HfRuBr6 (P-31m, No. 162) / r2SCAN / calculated lowest direct band-gap energy E_dir 1.770 eV
In4GaAlN6 (P3, No. 143), +3% shear strain between [11-20] and [1-100] / HSE06@PBE / calculated lowest direct band-gap energy E_dir 1.347 eV
Rb2Pb2AsP (R3m, No. 160), on the lattice of Cs2Pb2AsP / vdW-DF2 / calculated lowest direct band-gap energy E_dir 0.691 eV
CdZn3S2Te2 (R3m, No. 160) / MS2 (remark: doubtful: the gap is so narrow that the bands may be crossed or inverted) / calculated lowest direct band-gap energy E_dir 0.072 eV
KCN (R3m, No. 160) / HSE06 / calculated lowest direct band-gap energy E_dir 7.250 eV / hole effective mass mh* harmonically averaged over directions 3.756 m₀
Cs2Hg2Br2I3Cl (Pm, No. 6), +1.6% uniaxial strain along [001] / evGW0@r²SCAN (remark: doubtful: the cell may not be fully relaxed) / calculated lowest direct band-gap energy E_dir 4.294 eV
C16H11ITe (P1, No. 1) / PBEsol+D3(BJ) / calculated lowest direct band-gap energy E_dir 0.879 eV
C26H28N4O2 (P2_1/c, No. 14), at 0.5 GPa / r²SCAN+D3(BJ) (remark: doubtful: the cell isn't fully relaxed) / calculated lowest direct band-gap energy E_dir 2.143 eV